{"formula": "Ag4Pt2GaGe", "sg": "P-6m2", "case": "on the lattice of Mg4Pt2GaGe", "xc": "WC", "density of states within about 0.2 eV of the Fermi energy [states/eV per atom]": 0.417}